DFT results

## BaBeH2F2(111) slab (Pnma)
r2SCAN results
surface energy per unit area: 0.53 J m⁻²

## KCu2H3P2O8F2(001) slab (C2/m)
r2SCAN results
surface energy per unit area: 0.30 J m⁻²

## ordered CoGe0.5Si0.5(101) slab (P21), spin polarisation off
r2SCAN results
work function: 4.94 eV

## Y3Ag2Al7 (R-3m)
r2SCAN results
E_f: -0.50 eV atom⁻¹

## LiBa2B5O10(001) slab (P21/m)
r2SCAN results
surface energy per unit area: 0.44 J m⁻²

## Ba4Ir (I41/amd)
r2SCAN+rVV10 results
maximum local magnetic moment: 0.04 μ_B
μ_0M_s: 0.00 T
absolute value of the spin polarization at EF: 0.00 %

## MgSO4 (R-3c)
r2SCAN results
E_f: -2.10 eV atom⁻¹
experiment: MgSO4 (orthorhombic): formation enthalpy -1284.9 kJ/mol (298 K)

## CaFe5O9 (P21/c)
r2SCAN+U results
bulk modulus K: 178 GPa

## KNaAc2N4H4 (Cm)
r2SCAN results
mass density: 5.42 g/cc
formation energy ΔEcp relative to the most competing phases: 2 meV atom⁻¹
atomisation energy per atom: 3.86 eV atom⁻¹

## ordered PdHg0.75Cd0.25 (I4/mmm)
r2SCAN results
bulk modulus K: 129 GPa

## Ge3Se5F2 (I-4)
HSE06+D3 results
cell volume per atom: 23.5 A^3/atom

## Ir6In2B3Sb (P-62m)
r2SCAN results
E_f: -0.22 eV atom⁻¹